DFT results

SiMe3(NMe2) adsorbed on hydroxylated wurtzite ZnO(0001), with 5.6 bridging OH per nm² (not dissociated, surface concentration 0.92E14 cm-2) was studied in RPBE-D3//r²SCAN+rVV10 (remark: not checked against measurements; the slab has an unscreened polarization field; a bond of the surface opens), where its E_ad (negative values indicate attraction to the surface) equals -1.16 eV. CF2 adsorbed on AlN(0001), with NH2 on three in four of the top Al atoms and NH3 on the rest (coverage 1.00 per nm², intact) was studied in HSE06-D3//r²SCAN+rVV10 (remark: not checked against measurements; the slab has an unscreened polarization field; at best metastable, as a reacted form is lower in r2SCAN+rVV10), where its E_ad (negative values indicate attraction to the surface) equals -0.16 eV. Within RPA+rSE@PBEsol//r²SCAN+rVV10, AlCl3/hydroxylated α-Al2O3(0001), bridging OH density 15.3 nm⁻² (not dissociated, surface concentration 0.73E14 cm-2) (remark: not checked against measurements; counts from the monomer, though the vapour can be largely dimers) is found to have an E_ad (negative values indicate attraction to the surface) of -2.41 eV. Within rev-vdW-DF2//r²SCAN+rVV10, adsorbed PF3 on alpha-cristobalite SiO2(101), 4.9 single SiOH/nm² (not dissociated, surface concentration 0.61E14 cm-2) (remark: the same calculation in r2SCAN+rVV10 missed its lab check) is found to have an E_ad (negative values indicate attraction to the surface) of -0.25 eV. Ir(CH2CHCH2)3 adsorbed on Al/Ir-terminated IrAl(110) precovered with 2.8 CH2CHCH2 per nm² (1.79 nm² cell) was studied in r²SCAN+rVV10//rev-vdW-DF2 (remark: the same calculation in rev-vdW-DF2 missed its lab check on clean surfaces), where its adsorption energy, with more negative values meaning stronger binding equals -0.72 eV. Within RPBE//rev-vdW-DF2, H2 adsorbed on the Mo(110) surface precovered with 2.9 × 10^14 (CH3)3CN/cm² (in-plane cell area 1.75 nm²) (remark: the same calculation in rev-vdW-DF2 missed its lab check on clean surfaces; an adsorbed state may be short-lived; it may split as it lands) is found to have an adsorption energy, with more negative values meaning stronger binding of -0.07 eV. hexafluoroacetylacetone (enol) adsorbed on hydroxylated bixbyite Y2O3(111), with 3.1 bridging OH per nm² (coverage 0.52 per nm², intact) was studied in rev-vdW-DF2//r²SCAN+rVV10 (remark: not checked against measurements; at best metastable, as a reacted form is lower in r2SCAN+rVV10), where its E_ad (negative values indicate attraction to the surface) equals -2.11 eV. Within RPA@PBEsol//r²SCAN+rVV10, SiCl4 at the β-Si3N4(0001) surface with F and NH densities of 6.0 and 6.0 per nm² (not dissociated, surface concentration 0.67E14 cm-2) (remark: not checked against measurements) is found to have an E_ad (negative values indicate attraction to the surface) of -0.28 eV.